Simulation summary

1. SiO2 (Ima2): r2SCAN+D4 computed widest gap in the density of states around EF 6.386 eV, computed occupied-unoccupied gap 6.386 eV; vs expt.: SiO2 (quartz, P3121): band gap = 9.0 eV (approximate)
2. rutile IrO2 (001) surface, 6.3 Å film: PBEsol average nearest-neighbor distance 1.909 Å, vertical distance between the film's topmost and bottommost nuclei 4.823 Å, shortest interatomic distance 1.884 Å